Simulation summary

GGA-PBEsol run on Sb4Se2STe3 (Cm) (remark: doubtful: the cell and its end members may not have kept one structure) finished: ΔH_mix relative to Sb4S3Te3 (Cm) and Sb4Se3Te3 (Cm) = 16.73 meV/atom